Calculated properties

amorphous mixed oxide of indium, gallium and zinc in the atomic proportions 1:4:1, Ga atom (bonded to 5 O; 2.45 Å from the defect) at interstitial H (charge -1; as a hydroxyl; nearest metals Ga at 2.4 Å, Ga at 2.5 Å, In at 2.5 Å, Ga at 3.3 Å and Ga at 3.5 Å); HSE06 on r²SCAN geometries (remark: such values missed their lab check; a learned potential made the glass; the structure isn't a minimum in HSE06; metals trap two of the electrons, and in HSE06 such forms are almost never as stable as charge +1; includes a lasting rearrangement of the glass); ⁷¹Ga quadrupolar coupling constant C_Q: 17.0 MHz
inward migration of atomic oxygen at the (111) surface of copper, weakest-bound of 3 O adatoms per supercell (5.9 atoms/nm²), from its preferred subsurface site in the top 2.15 Å to its preferred site 2.15 to 4.3 Å below the surface, others still adsorbed; BEEF-vdW on rescaled rev-vdW-DF2 geometries (remark: not checked against measurements; a host atom moved far off its site; the saddle leads to a state with another adatom moved); overall activation barrier E_a (not ZPE-corrected): 0.93 eV
gaseous RuI2, name: ruthenium diiodide; binary-encounter-Bethe (BEB) theory on G0W0 levels//ωB97X-D3(BJ) (remark: not checked against measurements); k_ion (Maxwellian electrons, k_BT = 2 eV): 9.6e-16 m³/s; k_ion (Maxwellian electrons, k_BT = 3 eV): 6.7e-15 m³/s; k_ion (Maxwellian electrons, k_BT = 5 eV): 3.6e-14 m³/s; k_ion (Maxwellian electrons, k_BT = 10 eV): 1.5e-13 m³/s
a-Si3N4 surface model with NH2 and NH terminations (areal densities of 4.3 and 4.3 nm⁻², respectively), band of the antisymmetric N-H stretch of hydrogen-bonded NH2 bonded to Si (one mode per cell) at the reacting site before the step N-H* + SiMe3(NMe2) → N-SiMe3* + HNMe2, in-plane cell area of 1.2 nm²; PBEsol (remark: not checked against measurements; one small patch, and a learned potential made the glass); absolute IR intensity A per cell (E-field perpendicular to the surface): 2.4 km/mol
NH2 adsorbed on Mo(321) precovered with 6.3 I per nm², 1.11 nm² cell; RPBE//rev-vdW-DF2 (remark: the same calculation in rev-vdW-DF2 missed its lab check on clean surfaces); formation energy relative to NH3(g) and H2(g): -0.53 eV; shift in adsorption energy vs. the clean surface (positive if weaker): 0.79 eV
gas-phase reaction Os(CO)4 → Os(CO)3 + CO; a collision-limit estimate on ωB97M(2)//PBE0-D3(BJ) (remark: not checked against measurements); maximum possible log10 k∞ at 200 °C, k∞ in s⁻¹: -4.4; maximum possible log10 k∞ at 300 °C, k∞ in s⁻¹: -0.4; maximum possible log10 k∞ at 400 °C, k∞ in s⁻¹: 2.4
polar orthorhombic (Pca21) ZrO2, (011) film at +1% biaxial strain, uniform polarization reversal through the tetragonal structure; r²SCAN+rVV10; mean anion displacement relative to the cations: 0.558 Å; path-averaged Z* per anion: -1.96 e
elementary step Ti(CH3)Cl3(ads) + H(ads) → Ti(CH3)Cl2(ads) + HCl(ads) on C54-TiSi2(111) (Si termination) precovered with 17.6 H nm⁻², in-plane cell area 1.36 nm²; harmonic transition-state theory on optB88-vdW//rev-vdW-DF2 (remark: the same calculation in rev-vdW-DF2 missed its lab check on clean surfaces' barriers; the surface itself rearranges; the layer rearranges into a higher form than its reference, and a lower one may exist; it may split as it lands; the layer has a lower arrangement that the search missed; the barrier may be far too high, as the path may not begin at the reactant's lowest pose; the search may have missed a lower arrangement of the layer; may include a further rebuilding of the surface; may be too fast, as any rise to the separated fragments isn't counted); log₁₀(k_1/s⁻¹), forward step, per site with θ = 1 for each adsorbed reactant, T = 200 °C: -18.2; log₁₀(k_1/s⁻¹), forward step, per site with θ = 1 for each adsorbed reactant, T = 300 °C: -12.5; log₁₀(k_1/s⁻¹), forward step, per site with θ = 1 for each adsorbed reactant, T = 400 °C: -8.5
zircon-type HfSiO4, P(Si)-Ti(Hf) pair, charge 0, spin 1/2, about C2v symmetry, nucleus: Ti with 8 O at 2.08 to 2.63 Å, part of the defect and with the most spin; HSE06; net unpaired spin inside the atomic Voronoi polyhedron: 0.924 electrons; N_s↑ − N_s↓ in the atom's PAW sphere: 0.005 electrons; integrated p spin density inside the atomic PAW sphere: 0.006 electrons; integrated d spin density inside the atomic PAW sphere: 0.898 electrons
H2 adsorbed on Rh(111) already carrying 4.0 CHC adsorbates per square nanometre, in-plane cell area 1.01 nm²; rev-vdW-DF2 (remark: this method missed its lab check on clean surfaces; the surface itself rearranges; an adsorbed state may be short-lived; it may split as it lands); shift in adsorption energy vs. the clean surface (positive if weaker): 0.18 eV
m-HfO2, La(Hf)-Nb(Hf) pair, charge +2, spin 1, about C1 symmetry, nucleus: O with 3 Hf at 2.13 to 2.16 Å, 1 O at 2.36 Å and 1 La at 2.37 Å, 2.36 Å from the atom with the most spin; PBEsol on HSE06 geometries (remark: the sign means little, as η is near 1); ¹⁷O quadrupolar coupling constant C_Q: -0.51 MHz
Ge(100)-(2×1) with mixed OH/H termination (one OH and one H on every dimer, all OH on a common side of the row) in which 1.6 OH/nm² have been swapped for Cl, surface area of 1.28 nm² per cell; rev-vdW-DF2//r²SCAN+rVV10 (remark: r2SCAN+rVV10 missed its lab check on level shifts); E_vac(modified) − E_vac(unmodified), each relative to the potential deep in the slab: 0.56 eV
hexagonal GaN, Rh(i) defect, charge 0, spin 1/2, about C1 symmetry, nucleus: Ga with 4 N at 1.91 to 2.04 Å and 1 Rh at 2.50 Å, 2.5 Å from the atom with the most spin; r²SCAN on HSE06 geometries; ⁶⁹Ga nuclear quadrupole coupling eQV_zz/h: -19.8 MHz; net unpaired spin inside the atomic Voronoi polyhedron: 0.004 electrons
α-Al2O3 [R-3c], Ir on Al's site, charge -3, spin 1/2, about C1 symmetry, nucleus: Ir with 3 O at 1.98 to 2.25 Å, part of the defect and with the most spin; PBEsol on HSE06 geometries (remark: this charge is never the stable one); net unpaired spin inside the atomic Voronoi polyhedron: 0.637 electrons
reaction Cu(iPr-amd)* → Cu* + iPr-amd* on Al-terminated θ-CuAl2(001) precovered with 5.5 C2H5 per nm², 1.83 nm² cell, iPr-amd: N,N'-diisopropylacetamidinate; harmonic transition-state theory on optB88-vdW//rev-vdW-DF2 (remark: the same calculation in rev-vdW-DF2 missed its lab check on clean surfaces' barriers; the surface itself rearranges; the layer rearranges into a higher form than its reference, and a lower one may exist; may be too fast, as any rise to the separated fragments isn't counted); log10 γ (reaction probability per gas-phase collision with the surface, no blocking by the layer, 300 °C): 0.0
abstraction reaction SiH3N(CH3)2 + CF3 → SiH2N(CH3)2 + CHF3 in the gas phase; transition-state theory with Eckart tunneling on CCSD(T)//ωB97X-D3(BJ) (remark: this method's rates of abstraction were about tenfold off measurements); log10 of the high-pressure-limit rate constant (cm³ molecule⁻¹ s⁻¹) at 100 °C: -16.3; log10 of the high-pressure-limit rate constant (cm³ molecule⁻¹ s⁻¹) at 200 °C: -15.8; log10 of the high-pressure-limit rate constant (cm³ molecule⁻¹ s⁻¹) at 300 °C: -15.5; log10 of the high-pressure-limit rate constant (cm³ molecule⁻¹ s⁻¹) at 400 °C: -15.2
amorphous In-Ga-Zn oxide (In:Ga:Zn = 2:1:3), In atom (neighbours O at 2.03, 2.05, 2.07 and 2.12 Å; nearest metal In at 3.11 Å; 2.44 Å from the defect) at an O vacancy (charge +2; the missing O was bonded to 2 In and 1 Zn; nearest metals Zn at 2.1 Å, In at 2.4 Å, In at 2.8 Å, Zn at 3.1 Å and Zn at 3.1 Å); r²SCAN ΔSCF (remark: not checked against measurements; a learned potential made the glass; includes a lasting rearrangement of the glass; without the cell's charged background, about 0.2 eV higher per unit of positive charge); XPS chemical shift ΔE_b of the In 3d level relative to its mean in the defect-free film: 0.38 eV
diffusion of the interstitial O along the coincidence interface of Si-terminated CoSi2(111) with Ta-terminated WC-type TaN(0001), matched at 7:12 surface cells, rotated by 10.9°, TaN strained by -2.2% and -2.2%; PBEsol (remark: the same calculation in r2SCAN missed its lab check; an idealized interface); migration energy along [-101]: 1.81 eV; migration energy along [1-21]: 1.81 eV; lowest-direction migration energy relative to bulk: 0.92 eV; migration barrier in the easiest direction minus the bulk's, plus the segregation energy: -0.73 eV
ZnO(10-10) (wurtzite), fluorinated, 11.9 F per square nanometre, Cl atom (in Cl2HSi; bonded to Si; Cl-Si 2.03 Å) of reacted SiHCl3 (split into Cl2HSi (on O) and Cl (on Zn)), areal coverage of 0.75 per square nanometer; HSE06 ΔSCF on r²SCAN+rVV10 geometries (remark: not checked against measurements; the surface is metastable, as it has a lower form; other products may be lower); E_B(Cl 2p3/2) − E_B(Cl 2p3/2, Cl bonded to Si in SiHCl3 gas): 0.23 eV
a-SiO2 with 4.1 surface OH sites per nm², those unreacted O-H bonds that were held in place (3 per cell) around the step O-H* + O-Hf(NEtMe)3* → (O)2Hf(NEtMe)2* + HNEtMe (earlier: Hf(NEtMe)4 binds at O-H and loses NEtMe as HNEtMe), in-plane cell area of 1.5 nm²; finite-field PBEsol (remark: not checked against measurements; one small patch, and a learned potential made the glass; the product may have lower forms; each bond is taken as a local mode); sum of the infrared intensities of their stretching vibrations after the step, for light polarized along the surface normal: 28 km/mol
gas-phase oxidative addition Rh(EtCp)(CO) + SiH2Cl2 → Rh(SiH2Cl)(EtCp)Cl(CO); ωB97X-D3(BJ); r_Si–Cl (broken bond, product geometry): 2.77 Å; MBO of the broken Si–Cl bond in the product: 0.16; new Rh–Si bond length in the product: 2.30 Å; MBO(Rh–Si) for the new bond in the product: 0.82; new Rh–Cl bond length in the product: 2.34 Å; MBO(Rh–Cl) for the new bond in the product: 0.81
Zn2SnO4 [P4122], interstitial W; HSE06 (remark: a lower state may be missing; the guest may have taken a host atom's site; spin-orbit coupling matters here, and is left out; less sure for a partly filled d or f shell; an unsure finite-size correction; the host's gap may be too narrow; this method missed its lab check); (6+/5+) charge transition level above the VBM: 0.86 eV; (6+/5+) charge transition level below the CBM: 2.45 eV
gaseous SiMe3(dmae), name: (2-dimethylaminoethoxy)trimethylsilane; G0W0@ωB97X-D3(BJ)//ωB97X-D3(BJ) (remark: not checked against measurements); binding energy of occupied level 24, counted from the highest, with levels of like energy grouped: 30.7 eV
ordered Hf0.5Zr0.5O2 [P-1], Li(Hf) defect, ordered phase of the alloy; r²SCAN with HSE06 band edges (remark: the host's gap may be too narrow; the carriers probably lie mostly on the host's atoms); (−/3−) charge transition level above the VBM: 1.51 eV; (−/3−) charge transition level below the CBM: 3.87 eV
tetragonal (P42/nmc) Hf0.5Zr0.5O2 with Mg on 3.12% of the cation sites and W on 3.12% of the cation sites, stress-free, one quasi-random Hf15Zr15MgWO64 cell; LDA (remark: the same calculation in r2SCAN+rVV10 missed its lab check); energy difference from the polar Pca2_1 phase, E − E(Pca2_1): 31.0 meV per formula unit
gas-phase dissociative ionization e⁻ + LaCl2(NHtBu) → LaCl2 + NHtBu⁺ (rearranged) + 2 e⁻; ωB97M-V//ωB97X-D3(BJ) (remark: not checked against measurements); thermodynamic threshold energy at 0 K: 9.00 eV
rutile GeO2 [P42/mnm], Ir on Ge's site, charge +1, spin 1, about D2h symmetry, nucleus: Ge with 6 O at 1.85 to 1.92 Å, 2.94 Å from the atom with the most spin, mean of 2 alike; DD-PBE0 on HSE06 geometries (remark: the isotropic part lacks core polarization); isotropic hyperfine coupling A_iso of the ⁷³Ge nucleus: 3.31 MHz; ⁷³Ge axial hyperfine parameter b (defined by A∥ = a + 2b): 0.06 MHz
4H-SiC [P63mc], P on Si's site next to interstitial F, 4H polytype, charge +1, spin 1/2, on the quasi-cubic site of Si, about C1 symmetry, nucleus: C with 1 P at 1.77 Å, 2 Si at 1.83 to 1.90 Å and 1 F at 2.02 Å, with the most spin; DD-PBE0 on HSE06 geometries (remark: this charge is never the stable one); isotropic ¹³C hyperfine coupling constant: 75.5 MHz; ¹³C anisotropic hyperfine parameter b (A∥ = a + 2b): 65.2 MHz; net unpaired spin inside the atomic Voronoi polyhedron: 0.659 electrons
O vacancy in the vicinity of the a-Al2O3/a-HfO2 interface, 5.5 Å into the amorphous HfO2 from interface 1, site bonded to 3 Hf, E_F at the VBM of amorphous HfO2, vs. O2 molecules; r2SCAN (remark: one site in one model; not checked against measurements); E_f (q = 0): 6.60 eV
the aqueous cleavage of the Ge-Si bond of GeH2(SiH3)-SiH3 (a cluster model of SiGe) by HF2⁻, 4 further explicit waters, etchant at 1 mol/L, direct path with no adduct; ωB97M-V/C-PCM//B3LYP-D4 (remark: this method missed its lab check; the change with temperature is unreliable; ωB97M-V's barriers for Ge and SiGe are far above those from measured etch rates); log10 k (Eyring, per bond, k in s⁻¹, 80 °C, 1 M etchant): -11.7
amorphous mixed oxide of indium, gallium and zinc in the atomic proportions 2:1:2, O atom (neighbours Ga at 1.87 Å (which has 5 O), Zn at 1.88 Å (4 O), Zn at 1.90 Å (5 O); 3.7 Å from the defect) at an O vacancy holding one H (charge +1; as H on metal; the missing O was bonded to 1 In and 3 Zn; nearest metals Zn at 1.9 Å, Zn at 2.3 Å, Zn at 2.5 Å, In at 2.8 Å and Zn at 3.8 Å); r2SCAN (remark: such values missed their lab check; a learned potential made the glass); ¹⁷O quadrupole coupling constant (C_Q): 4.35 MHz; EFG tensor asymmetry: 0.35
P42/nmc tetragonal Hf0.5Zr0.5O2, Mg on 3.12% of cation sites, compensating O vacancies on 1.56% of O sites, on a (001) polar-phase template at +1% epitaxial strain, in its own energetically favored orientation, one Zr16Hf15MgO63 quasirandom configuration; PBEsol (remark: not checked against measurements; the tetragonal cell is distorted, and is tetragonal only on average); calculated energy gap (counting any defect levels): 3.98 eV